Computed values

the zinc phosphide Zn2P (Fm-3m, cubic) was studied in LDA (remark: without LO-TO splitting), where its top optical phonon equals 186 cm-1.
Within vdW-DF-cx, As2S2Se (R-3m, rhombohedral) (at the lattice parameters of Sb2S2Se) (remark: without LO-TO splitting) is found to have a top optical phonon of 255 cm-1.
ScPdPtSn intermetallic (F-43m, cubic) was studied in PET-MAD-S 1.6 (machine-learned potential) (remark: without LO-TO splitting), where its top optical phonon equals 197 cm-1.
the lutetium vanadium nitride LuVN2 (P63/mmc, hexagonal) was studied in PET-MAD-S 1.6 (machine-learned potential) (remark: without LO-TO splitting), where its top optical phonon equals 729 cm-1.